DFT results

PBEsol on HSE06 geometries predicts that the Mo_Ga defect in gallium(III) nitride (charge +2, spin 1/2, about Cs symmetry, nucleus: Ga with 4 N at 1.92 to 2.03 Å, 3.27 Å from the atom with the most spin) (remark: the isotropic part lacks core polarization) has an isotropic hf interaction constant a of ⁶⁹Ga of 2.00 MHz and an anisotropic part (A∥ − a_iso)/2 of the ⁶⁹Ga hyperfine interaction of -0.60 MHz.
optB88-vdW//rev-vdW-DF2 predicts that Si2H6 on Si-terminated C54 TiSi2(111) with preadsorbed CH3 (10.3 nm⁻²) (1.36 nm² cell) (remark: the same calculation in rev-vdW-DF2 missed its lab check on clean surfaces; the surface itself rearranges; the layer rearranges into a lower form than its reference; an adsorbed state may be short-lived; the layer has a lower arrangement that the search missed; may include a further rebuilding of the surface) has an adsorption energy E_ads (negative = bound) of -0.42 eV.
HSE06 on r²SCAN geometries gives a Zn atom (neighbours O at 1.93, 2.02 and 2.02 Å; H at 1.67 Å; nearest metal Zn at 2.70 Å; 1.67 Å from the defect) at an O vacancy holding one H (charge 0; as H on metal; the missing O was bonded to 2 In and 1 Zn; nearest metals Zn at 2.0 Å, In at 2.1 Å, In at 2.6 Å, Zn at 2.8 Å and Zn at 3.0 Å) in a-InZnO (In:Zn = 1:5) (remark: not checked against measurements; a learned potential made the glass; it may ionize in a larger cell; the isotropic part lacks core polarization; this form is never the stable one in HSE06) an isotropic HFCC of ⁶⁷Zn of 95.0 MHz, a principal ⁶⁷Zn HFCC (smallest in magnitude) of 91.0 MHz, an intermediate-magnitude principal component of the zinc-67 hyperfine interaction of 91.0 MHz and a ⁶⁷Zn hyperfine principal value (largest in magnitude) of 104 MHz.
r²SCAN on HSE06 geometries predicts that the Hf_Y-H_i complex in C-type yttrium(III) oxide (charge -1, spin 1/2, on the Y site with 6 O at a mean 2.28 Å, about C1 symmetry, nucleus: O with 4 Y at 2.21 to 2.30 Å, 2.25 Å from the atom with the most spin) has a Voronoi atomic spin population ρ of 0.063 electrons.